Computed values

Calculations on P on Ge's site next to interstitial H in zinc-blende SiGe (space group F-43m) (an ordered alloy) with DFT (r2SCAN) (remark: at or just beyond a band edge in HSE06) yield a (2+/0) charge transition level above the VBM of -0.25 eV.

Calculations on a Nd_K center in NaCl-type potassium hydride with r2SCAN with HSE06 band edges (remark: 4f levels left out) yield a (2+/+) charge transition level above the VBM of 2.42 eV, a (2+/+) charge transition level below the CBM of 2.08 eV, a (+/0) charge transition level above the VBM of 3.49 eV, a (+/0) charge transition level below the CBM of 1.01 eV, a (0/-) charge transition level above the VBM of 4.38 eV and a (0/-) charge transition level below the CBM of 0.12 eV.